At the r2SCAN + spin-orbit coupling level, C₆H₈NO₃P (No. 4) shows a spin splitting ΔEVB of 0.00 meV and a conduction band spin-splitting energy of 0.00 meV.